Q: What does r²SCAN+rVV10 give for defect chalcopyrite zinc aluminum telluride?
A: The crystal density is 4.89 g/cm³, the E_hull (compound itself excluded from the hull) is -21 meV atom⁻¹ and the E_coh is 3.28 eV per atom.
As measured, it has a density of 4.95 g/cm³ (defect chalcopyrite (uncertain)).

Q: What does r²SCAN give for CaPtGa3 (I4mm)?
A: The crystal density is 7.64 g/cm³, the E_hull (compound itself excluded from the hull) is 27 meV atom⁻¹, the E_coh is 3.98 eV per atom and the density of states at the Fermi energy is 0.37 per eV per atom.

Task: estimate the r²SCAN+rVV10 result for Ta2Te (P4/nmm).
Answer: crystal density 12.55 g/cm³, E_hull (compound itself excluded from the hull) -3 meV atom⁻¹, E_coh 6.58 eV per atom and density of states at the Fermi energy 0.81 per eV per atom

Task: estimate the r²SCAN result for Ca5Rh2Hg (I4/mcm).
Answer: crystal density 4.67 g/cm³, E_hull (compound itself excluded from the hull) -5 meV atom⁻¹, E_coh 3.14 eV per atom and density of states at the Fermi energy 0.55 per eV per atom

Q: What does r²SCAN give for LiSr3Pd (Pnma)?
A: The crystal density is 3.34 g/cm³, the E_hull (compound itself excluded from the hull) is 56 meV atom⁻¹, the E_coh is 2.44 eV per atom and the density of states at the Fermi energy is 0.66 per eV per atom.

Q: What does r²SCAN give for Ag7BiCr8Zr8S32 (Fmm2)?
A: The crystal density is 4.45 g/cm³, the E_hull (compound itself excluded from the hull) is 41 meV atom⁻¹, the E_coh is 4.55 eV per atom and the density of states at the Fermi energy is 0.20 per eV per atom.

Q: What does r²SCAN give for Ta40Ge24C (Imm2) (spin polarisation off)?
A: The crystal density is 14.01 g/cm³, the E_coh is 6.81 eV per atom and the density of states at the Fermi energy is 0.423 per eV per atom.

Q: What does r²SCAN give for PbAl2O4 (lead aluminate) (Ama2)?
A: The crystal density is 5.42 g/cm³ and the E_coh is 5.77 eV per atom.
In experiments on PbAl2O4 (P21), the density is 5640 kg/m³.

Q: What does r²SCAN give for niobium germanium carbide MAX phase (P63/mmc)?
A: The crystal density is 7.82 g/cm³, the E_hull (compound itself excluded from the hull) is -8 meV atom⁻¹, the E_coh is 6.67 eV per atom and the density of states at the Fermi energy is 0.33 per eV per atom.
As measured, it has a density of 7.7 g/cm³ (theoretical density from lattice parameters).

Task: estimate the r²SCAN+rVV10 result for ScZr7N8 (C2/m).
Answer: crystal density 6.94 g/cm³, E_hull (compound itself excluded from the hull) 11 meV atom⁻¹, E_coh 7.34 eV per atom and density of states at the Fermi energy 0.29 per eV per atom

Task: estimate the r²SCAN result for IrPSe (P213).
Answer: crystal density 10.13 g/cm³, E_hull (compound itself excluded from the hull) 18 meV atom⁻¹ and E_coh 5.09 eV per atom
Experimentally, it has a density of 10.3 g/cm³ (pyrite type, 298 K, ordered, X-ray density).

Task: estimate the r²SCAN result for ZnRu4O10 (P42/mnm).
Answer: crystal density 6.61 g/cm³, E_hull (compound itself excluded from the hull) -3 meV atom⁻¹, E_coh 4.87 eV per atom and density of states at the Fermi energy 0.28 per eV per atom

Task: estimate the r²SCAN+rVV10 result for V5Ge3 (P63/mcm).
Answer: crystal density 6.93 g/cm³, E_hull (compound itself excluded from the hull) 43 meV atom⁻¹, E_coh 5.01 eV per atom and density of states at the Fermi energy 0.67 per eV per atom

Task: estimate the r²SCAN result for CaNi3Ga2 (P6/mmm).
Answer: crystal density 6.65 g/cm³, E_coh 4.06 eV per atom and density of states at the Fermi energy 0.36 per eV per atom

Q: What does PBEsol give for HfTa63N64 (Fm-3m)?
A: The crystal density is 15.40 g/cm³, the E_hull (compound itself excluded from the hull) is 294 meV atom⁻¹ and the density of states at the Fermi energy is 0.39 per eV per atom.

Task: estimate the r²SCAN result for SrMg8Ag4 (I4/mmm).
Answer: crystal density 4.23 g/cm³, E_hull (compound itself excluded from the hull) 23 meV atom⁻¹, E_coh 2.23 eV per atom and density of states at the Fermi energy 0.48 per eV per atom